Computed values

Q: What does RPBE on rescaled PBEsol geometries give for atomic bromine adsorbed on the (110) surface of Mo (space group Im3̄m) (unreconstructed, with the step along [1-11], on the vicinal (5 4 -1) surface with terraces 11.5 Å wide, one Br per 8.1 Å of step, with Br at the step, bonded to 2 Mo of the step's edge and 1 Mo of the terrace) (remark: not checked against measurements)?
A: The E − E(most stable terrace site) is -0.12 eV.